{"compound": "polar Pca2₁ phase of ZrO2 with 3.12 cat.% Ca and compensating vacancies on 1.56% of O sites", "system": "(111) layer biaxially strained by +2%, one Zr31CaO63 quasirandom cell, no configurational averaging", "method": "r²SCAN+rVV10", "Ca effective coordination number": 6.0, "mean interatomic distance from Ca to its bonded neighbors [angstrom]": 2.319, "Zr effective coordination number": 6.5, "mean interatomic distance from Zr to its bonded neighbors [angstrom]": 2.150, "O effective coordination number": 3.3, "mean interatomic distance from O to its bonded neighbors [angstrom]": 2.153}
{"compound": "polar orthorhombic (Pca21) HfO2 with Ca on 6.25% of the cation sites and compensating vacancies on 3.12% of the O sites", "system": "(111) film at 0% biaxial strain, one quasi-random Hf30Ca2O62 cell", "method": "r²SCAN+rVV10", "Ca effective coordination number": 5.9, "mean interatomic distance from Ca to its bonded neighbors [angstrom]": 2.304, "Hf effective coordination number": 6.6, "mean interatomic distance from Hf to its bonded neighbors [angstrom]": 2.124, "O effective coordination number": 3.4, "mean interatomic distance from O to its bonded neighbors [angstrom]": 2.129}
{"compound": "polar orthorhombic (Pca21) HfO2 with Ca on 6.25% of the cation sites and Mo on 6.25% of the cation sites", "system": "stress-free, one quasi-random Hf28Ca2Mo2O64 cell", "method": "r²SCAN+rVV10", "Ca effective coordination number": 6.7, "mean interatomic distance from Ca to its bonded neighbors [angstrom]": 2.291, "Hf effective coordination number": 6.6, "mean interatomic distance from Hf to its bonded neighbors [angstrom]": 2.127, "Mo effective coordination number": 6.1, "mean interatomic distance from Mo to its bonded neighbors [angstrom]": 1.962}